| Crystal | Space group | Functional | Calculated band gap [eV] |
|---|---|---|---|
| trigonal Li3LaP2 | P-3m1 | r2SCAN meta-GGA | 0.84 |
| orthorhombic TiMoGe | Pmm2 | HSE06 hybrid DFT | 0.00 |